Calculations on BaSrLaBiO6 (Cm) with mBJ (remark: doubtful) yield a reciprocal of the direction-averaged inverse hole effective mass of 1.253 m_e.